compound; symmetry; system; theory; remark; site-averaged absolute magnetic moment [μB]; maximum absolute atomic magnetic moment [μB]
AlCo; Pm-3m; randomly placed Al vacancies, 24% of Al sites or 11.8 defects per 100 total sites, initial magnetic moments parallel; r2SCAN on PBEsol geometries; "some moments ended antiparallel, which may not be the lowest order; not fully relaxed; this functional tends to overestimate metals' moments"; 0.37; 2.03
Al2Ti; Cmmm; antisite disorder, long-range order parameter -0.01, where 1 is ordered and 0 random, begun with parallel moments; r2SCAN on PBEsol geometries; "this functional tends to overestimate metals' moments; relaxed without spin"; 0.05; 0.71